* Ca4V2O9 [No. 165]: r2SCAN meta-GGA E_form -2.98 eV atom⁻¹
* Mn3Ga2Br8 [No. 12]: r²SCAN+U+rVV10 E_form -0.99 eV atom⁻¹
* SrNiIrSi2 [I-4m2]: r2SCAN meta-GGA E_form -0.73 eV atom⁻¹
* Sr4In3 [No. 148]: r2SCAN meta-GGA E_form -0.46 eV atom⁻¹
* Y4CuAt5 [C2/m]: r²SCAN+rVV10 E_form -0.97 eV atom⁻¹
* MgPt6Ga [No. 123]: r2SCAN meta-GGA E_form -0.54 eV atom⁻¹
* Sr2FeTcO6 [No. 87]: r²SCAN+U E_form -2.46 eV atom⁻¹
* LiPbVCl6 [No. 149]: r²SCAN+U E_form -1.56 eV atom⁻¹